Computed values

At the rev-vdW-DF2 level, rhombohedral ordered AlSe0.5S0.5 [R3m] shows a m_e* of 0.46 m_e.